ScZnPO [R-3m] by DFT (PBEsol) => average volume per atom 14.3 Å^3/atom